Computed values

At the SCAN level, Bi3 Sb1 Sc4 Se4 in I4mm, No. 107 (remark: doubtful: it includes the strain energy of another functional's geometry) shows an energy of mixing ΔE_mix (reference states: ScSbSe and ScBiSe, both in space group P4/nmm) of 2.799 meV per atom.